Calculated properties

Q: What does optB88-vdW//rev-vdW-DF2 give for SiBr3CH3 adsorbed on Si-terminated C54-TiSi2(111) (remark: the same calculation in rev-vdW-DF2 missed its lab check on binding energies)?
A: The harmonic free energy of adsorption at 10 Pa (200 °C) is 0.71 eV, the harmonic free energy of adsorption at 10 Pa (300 °C) is 0.96 eV and the harmonic free energy of adsorption at 10 Pa (400 °C) is 1.22 eV.

Task: estimate the optB88-vdW//rev-vdW-DF2 result for dmbd adsorbed on Ru(10-11) (dmbd: 2,3-dimethylbutadiene) (remark: the same calculation in rev-vdW-DF2 missed its lab check on binding energies).
Answer: harmonic free energy of adsorption at 10 Pa (200 °C) -1.24 eV, harmonic free energy of adsorption at 10 Pa (300 °C) -0.95 eV and harmonic free energy of adsorption at 10 Pa (400 °C) -0.66 eV

Task: estimate the rev-vdW-DF2 result for Rh(acac)(cod) adsorbed on Rh(111) (acac: acetylacetonate, cod: 1,5-cyclooctadiene) (remark: this method missed its lab check on binding energies).
Answer: harmonic free energy of adsorption at 10 Pa (200 °C) -1.15 eV, harmonic free energy of adsorption at 10 Pa (300 °C) -0.82 eV and harmonic free energy of adsorption at 10 Pa (400 °C) -0.49 eV

Task: estimate the RPBE//rev-vdW-DF2 result for (CH3)3CNH2(ads) on Si-terminated MoSi2(112), tetragonal phase (remark: the same calculation in rev-vdW-DF2 missed its lab check on binding energies).
Answer: harmonic free energy of adsorption at 10 Pa (200 °C) 0.80 eV, harmonic free energy of adsorption at 10 Pa (300 °C) 1.06 eV and harmonic free energy of adsorption at 10 Pa (400 °C) 1.32 eV

Task: estimate the optB88-vdW//rev-vdW-DF2 result for BH2OC(CH3)(CHC(CH3)(O)) on the (321) surface of molybdenum (remark: the same calculation in rev-vdW-DF2 missed its lab check on binding energies).
Answer: harmonic free energy of adsorption at 10 Pa (200 °C) -2.01 eV, harmonic free energy of adsorption at 10 Pa (300 °C) -1.70 eV and harmonic free energy of adsorption at 10 Pa (400 °C) -1.40 eV

Q: What does r2SCAN+rVV10//rev-vdW-DF2 give for Ir(C2H4)2Cp adsorbed on Ir(211) (remark: the same calculation in rev-vdW-DF2 missed its lab check on binding energies; some starts fell apart, so it may be short-lived)?
A: The harmonic free energy of adsorption at 10 Pa (200 °C) is -2.78 eV, the harmonic free energy of adsorption at 10 Pa (300 °C) is -2.45 eV and the harmonic free energy of adsorption at 10 Pa (400 °C) is -2.12 eV.

Task: estimate the r2SCAN+rVV10//rev-vdW-DF2 result for HfCl3 on the Hf/N-terminated (100) surface of HfN (remark: the same calculation in rev-vdW-DF2 missed its lab check on binding energies).
Answer: harmonic free energy of adsorption at 10 Pa (200 °C) -3.11 eV, harmonic free energy of adsorption at 10 Pa (300 °C) -2.82 eV and harmonic free energy of adsorption at 10 Pa (400 °C) -2.53 eV

Task: estimate the optB88-vdW//rev-vdW-DF2 result for CH3CCH on the Co/Si-terminated (110) surface of CoSi2 (remark: the same calculation in rev-vdW-DF2 missed its lab check on binding energies).
Answer: harmonic free energy of adsorption at 10 Pa (200 °C) -1.07 eV, harmonic free energy of adsorption at 10 Pa (300 °C) -0.80 eV and harmonic free energy of adsorption at 10 Pa (400 °C) -0.52 eV